Computed values

Calculations on the band of the N-C stretch of CH3 bonded to N (one mode per cell) at the reacting site after the step O-HfCl3* + MeNH2 → O-HfCl2(NHMe)* + HCl (earlier: HfCl4 binds at O-H and loses Cl as HCl) on α-cristobalite SiO2(101) with 4.9 single silanols per nm² (1.6 nm² cell) with PBEsol (remark: not checked against measurements; another conformer than in r2SCAN+rVV10; the product may have lower forms; rough, from few k-points) yield an infrared intensity (per cell, summed over both in-plane directions) of 32 km/mol.